crystal  system  method  remark  result
amorphous InGaZnO4 quenched at 270 K/ps  Zn atom (with a share of the trapped electrons; neighbours O at 1.98, 2.05 and 2.23 Å; nearest metal In at 2.66 Å; 1.99 Å from the defect) at an O vacancy holding one H (charge -1; as H on metal; the missing O was bonded to 2 In, 1 Ga and 1 Zn; nearest metals In at 1.9 Å, Ga at 1.9 Å, Zn at 2.0 Å, In at 2.7 Å and Ga at 3.6 Å)  HSE06 ΔSCF on r²SCAN geometries  not checked against measurements; a learned potential made the glass; it may ionize in a larger cell; metals trap two of the electrons, and in HSE06 such forms are almost never as stable as charge +1; without the cell's charged background, about 0.2 eV higher per unit of positive charge  Zn 2p XPS binding energy shift vs. the mean over Zn atoms in the defect-free film 0.12 eV
amorphous In-Ga-Zn oxide (In:Ga:Zn = 1:1:2)  Zn atom (neighbours O at 1.88, 1.93 and 2.16 Å; H at 1.67 Å; nearest metal In at 3.00 Å; 1.67 Å from the defect) at interstitial H (charge -1; as H on metal; nearest metals Zn at 1.7 Å, Zn at 1.9 Å, In at 2.2 Å, Zn at 2.7 Å and Ga at 3.5 Å)  HSE06 ΔSCF on r²SCAN geometries  not checked against measurements; a learned potential made the glass; usually not the lowest form at this charge; without the cell's charged background, about 0.2 eV higher per unit of positive charge  Zn 2p XPS binding energy shift vs. the mean over Zn atoms in the defect-free film 0.01 eV
amorphous In-Ga-Zn oxide (In:Ga:Zn = 5:1:3)  Zn atom (neighbours O at 1.90, 1.93, 1.94 and 2.03 Å; nearest metal Zn at 2.90 Å; 2.32 Å from the defect) at interstitial H (charge +1; as a hydroxyl; nearest metals Zn at 2.3 Å, Zn at 2.6 Å, In at 2.6 Å, In at 2.6 Å and Ga at 2.8 Å)  HSE06 ΔSCF on r²SCAN geometries  not checked against measurements; a learned potential made the glass; without the cell's charged background, about 0.2 eV higher per unit of positive charge  Zn 2p XPS binding energy shift vs. the mean over Zn atoms in the defect-free film -0.20 eV
amorphous In-Zn oxide (In:Zn = 1:3)  Zn atom (neighbours O at 1.89, 1.92, 2.05 and 2.32 Å; nearest metal Zn at 2.83 Å; 2.7 Å from the defect) at an O vacancy (charge +2; the missing O was bonded to 1 In and 3 Zn; nearest metals Zn at 1.9 Å, In at 2.6 Å, Zn at 2.7 Å, Zn at 2.7 Å and Zn at 3.1 Å)  r²SCAN ΔSCF  not checked against measurements; a learned potential made the glass; without the cell's charged background, about 0.2 eV higher per unit of positive charge  Zn 2p XPS binding energy shift vs. the mean over Zn atoms in the defect-free film 0.01 eV
a-In–Ga–Zn–O with cation ratio In:Ga:Zn = 3:1:2  Zn atom (neighbours O at 1.89, 1.98 and 2.01 Å; H at 1.72 Å; nearest metal Ga at 3.12 Å; 1.72 Å from the defect) at an O vacancy holding two H (charge 0; as two H on metals; the missing O was bonded to 1 In, 1 Ga and 2 Zn; nearest metals Zn at 1.9 Å, Ga at 1.9 Å, Zn at 2.2 Å, In at 2.8 Å and Ga at 3.4 Å)  LAK ΔSCF on r²SCAN geometries  not checked against measurements; a learned potential made the glass  Zn 2p XPS binding energy shift vs. the mean over Zn atoms in the defect-free film -0.10 eV
amorphous In-Ga-Zn oxide (In:Ga:Zn = 4:2:3)  Zn atom (neighbours O at 1.99, 2.00, 2.04 and 2.06 Å; nearest metal Zn at 3.05 Å; 3.54 Å from the defect) at interstitial H (charge +1; as a hydroxyl; nearest metals Zn at 2.5 Å, In at 2.6 Å, Ga at 2.6 Å, In at 3.3 Å and Ga at 3.4 Å)  HSE06 ΔSCF on r²SCAN geometries  not checked against measurements; a learned potential made the glass; includes a lasting rearrangement of the glass; without the cell's charged background, about 0.2 eV higher per unit of positive charge  Zn 2p XPS binding energy shift vs. the mean over Zn atoms in the defect-free film 0.25 eV
Al2O3 on InGaZn4O7 (both amorphous)  Zn atom (bonded to 3 O at 1.93 to 2.00 Å; 0.2 Å into the amorphous InGaZn4O7 from the interface) in a stack  PBEsol ΔSCF on HSE06 geometries  atoms' shifts narrowly missed their lab check; one small model of the interface  Zn 2p BE shift (reference: mean peak position inside the amorphous InGaZn4O7 film) 1.14 eV; initial-state component of the zinc 2p chemical shift from the mean peak position inside the amorphous InGaZn4O7 0.87 eV; final-state term of ΔEB(Zn 2p) relative to the mean line inside the a-InGaZn4O7 0.27 eV
a-In–Ga–Zn–O with cation ratio In:Ga:Zn = 1:1:4  Zn atom (neighbours O at 1.88, 1.89 and 1.97 Å; nearest metal Zn at 2.95 Å; 2.38 Å from the defect) at an O vacancy (charge +2; the missing O was bonded to 1 In and 3 Zn; nearest metals In at 2.0 Å, Zn at 2.4 Å, Zn at 2.4 Å, Zn at 2.5 Å and Zn at 3.1 Å)  r²SCAN ΔSCF  not checked against measurements; a learned potential made the glass; without the cell's charged background, about 0.2 eV higher per unit of positive charge  Zn 2p XPS binding energy shift vs. the mean over Zn atoms in the defect-free film 1.13 eV